DFT results

dysprosium rhodium silicide DyRh2Si2 [I4/mmm, No. 139], (100) face, 4.0 Å thick film by r²SCAN → E_vac − EF 4.21 eV
titanium niobium silicide TiNb2Si2 [P4/mbm, No. 127], (100) face, 10.0 Å thick film by r²SCAN → E_vac − EF 4.03 eV